Computed values

DFT (r2SCAN) predicts that non-crystalline silica (remark: a learned potential made the glass) has a static dielectric constant of 3.70.

DFT (r2SCAN) predicts that non-crystalline LaMgOx (La:Mg = 87:13) (remark: a learned potential made the glass) has a static dielectric constant of 27.7.

DFT (r2SCAN) gives non-crystalline Zn0.56Ga0.26Sn0.18Ox (remark: a learned potential made the glass) a static dielectric constant of 13.6.

DFT (r2SCAN) predicts that non-crystalline AlLaZrOx (Al:La:Zr = 77:18:5) (remark: a learned potential made the glass) has a static dielectric constant of 11.3.

DFT (r2SCAN) predicts that non-crystalline Ta0.71Ti0.21Ge0.08Ox (remark: a learned potential made the glass) has a static dielectric constant of 19.6.

DFT (r2SCAN) predicts that non-crystalline zirconium hafnium silicon oxide (Hf/(Zr+Hf+Si) = 0.12, Si/(Zr+Hf+Si) = 0.05) (remark: a learned potential made the glass) has a static dielectric constant of 23.8.

DFT (r2SCAN) gives non-crystalline zirconium silicon oxynitride (Zr0.72Si0.28O1.172N0.552) (remark: a learned potential made the glass) a static dielectric constant of 18.8.

DFT (r2SCAN) predicts that amorphous Si51Sr30Al19 oxynitride with 19% N (remark: a learned potential made the glass) has a static dielectric constant of 8.57.